Computed values

[transition-state theory on optB88-vdW//r2SCAN+rVV10] SiOCH, modeled as methylated amorphous SiO2 with 2.8 Si-CH3 and 1.4 OH per nm², reaction acetone → C3H6O(CH3)* (in which the surface's Si-C bond parts, with what it took from the surface in brackets), 1.45 nm² cell, gas at 10 Pa (remark: r2SCAN+rVV10 missed its lab check on sticking probabilities; one patch of a glass that a learned potential made; the slab may have a lower form; with estimated vibrations): log10 of the net rate per site in s⁻¹, ignoring competing reactions (150 °C) = -26.2, log10 of the net rate per site in s⁻¹, ignoring competing reactions (250 °C) = -21.3, log10 of the net rate per site in s⁻¹, ignoring competing reactions (350 °C) = -17.9, log10 of the net rate per site in s⁻¹, ignoring competing reactions (450 °C) = -15.5
[transition-state theory on optB88-vdW//r2SCAN+rVV10] bare W(110), reaction HfCp(NMe2)3 → Hf(C5H5)(NMe2)2* + NMe2* (HfCp(NMe2)3 = (cyclopentadienyl)tris(dimethylamido)hafnium) at a full inhibitor layer of benzaldehyde (bound by benzaldehyde → C7H5O* + ½ H2; 2.0 per nm²), 1.48 nm² cell, gas at 10 Pa (remark: not checked against measurements; from a constrained structure, not a true saddle; the final products' energy is unknown; the inhibitors move aside, over an unknown barrier; with estimated vibrations): log10 of the net rate per site in s⁻¹, ignoring competing reactions (150 °C) = -32.6, log10 of the net rate per site in s⁻¹, ignoring competing reactions (250 °C) = -27.8, log10 of the net rate per site in s⁻¹, ignoring competing reactions (350 °C) = -24.4
[transition-state theory on HSE06-D3(BJ)//r2SCAN+rVV10] amorphous Al2O3 with 7.2 OH per nm², reaction O-H* + MoCl5 → O-MoCl4* + HCl at a full inhibitor layer of pivalic acid (bound by tBuCOOH + OH* → C5H9O2* + H2O; 3.6 per nm²), less one molecule per cell,, 1.11 nm² cell, gas at 10 Pa (remark: not checked against measurements; from a constrained structure, not a true saddle; one patch of a glass that a learned potential made; the slab has a lower form; the true top may be higher; with estimated vibrations): log10 of the net rate per site in s⁻¹, ignoring competing reactions (250 °C) = -4.8, log10 of the net rate per site in s⁻¹, ignoring competing reactions (400 °C) = -4.2, log10 of the net rate per site in s⁻¹, ignoring competing reactions (550 °C) = -3.9
[transition-state theory on ωB97M-V//r2SCAN+rVV10] amorphous HfO2 with 6.7 OH/nm², reaction OH* + CF3C2H4SH → C3H4F3S* + H2O, 1.19 nm² cell, gas at 10 Pa (remark: r2SCAN+rVV10 missed its lab check on sticking probabilities; one patch of a glass that a learned potential made; the product can fall back, so it assumes a further step that takes 1 s; with estimated vibrations): log10 of the net rate per site in s⁻¹, ignoring competing reactions (150 °C) = -3.9, log10 of the net rate per site in s⁻¹, ignoring competing reactions (250 °C) = -3.5, log10 of the net rate per site in s⁻¹, ignoring competing reactions (350 °C) = -2.5, log10 of the net rate per site in s⁻¹, ignoring competing reactions (450 °C) = -1.8